First-principles data

| Formula | Symmetry | Case | Theory | Remark | Result |
|---|---|---|---|---|---|
| MoCu<sub>2</sub>Br<sub>6</sub> | - | Cl-for-Br substitution (Cl<sub>Br</sub>) in a sheet, site fraction 1/24 | MACE-MPA-0 (machine-learned potential) | - | substitution energy -0.34 eV |
| (0001)-oriented NiCo<sub>2</sub>Ta surface | R-3m, No. 166 | 12.3-Å-thick slab | PBEsol | - | mean distance to the nearest neighbour 2.483 Å; distance between the film's outermost nuclei 10.28 Å; shortest distance between two atoms 2.420 Å |
| Pd<sub>3</sub>Co<sub>3</sub>Fe<sub>2</sub> | P-4m2, No. 115 | - | PBEsol | - | lattice constant a 3.689 Å; lattice constant c 7.277 Å |
| BiOsBa<sub>2</sub>O<sub>6</sub> | R-3, No. 148 | S-for-O substitution (S<sub>O</sub>), site fraction 1/18 | PBEsol | not the ground state; doubtful: two programs disagree under PBEsol | substitution energy 2.40 eV |
| (110)-oriented Ga<sub>3</sub>PdSc<sub>4</sub> surface | P4/mmm, No. 123 | 9.4-Å-thick slab | PET-OMat-S (machine-learned potential) | - | surface energy 1.13 J/m² |
| HfFe<sub>2</sub>F<sub>8</sub> | I-42m, No. 121 | - | PET-OMat-S (machine-learned potential) | without LO-TO splitting | highest zone-center phonon 585 cm⁻¹ |
| Mg2CuInSe4 | Cm | Sn substituting for In, 1 in 6 | r²SCAN+D3(BJ) | doubtful: the moment doesn't fit the electron count, so bands are partly filled on this k-mesh | net spin moment of the cell 0.706 μB; largest spin moment on one atom 0.107 μB |
| bcc Fe | Im-3m | Ta substituting for Fe, 1 in 32 | OFR2 | - | density of states within about 0.4 eV of the Fermi level 0.976 states/eV per atom; spin polarisation near the Fermi level 5.01 %; net spin moment of the cell 69.98 μB; largest spin moment on one atom 2.475 μB |
| Mg<sub>4</sub>SiGeO<sub>8</sub> | P3m1, No. 156 | - | LDA | - | volume 10.4 Å³ per atom |
| NiRu<sub>2</sub>Mo | - | (100) thin film, ~8 Å thick ({11-20} of the parent hexagonal lattice), outermost Ni replaced by Pt | r²SCAN | - | density of states within about 0.2 eV of the Fermi level 1.018 states/eV per atom |
| In<sub>2</sub>AgNaTe<sub>4</sub> | I-42m, No. 121 | - | LDA | - | volume 34.4 Å³ per atom |
| Cs3FeBr5 | I4/mcm | Ga substituting for Fe, 1 in 4 | r²SCAN | doubtful: the run may have ended in a false, metastable or unconverged electronic or spin state | net spin moment of the cell 11 μB; largest spin moment on one atom 3.354 μB |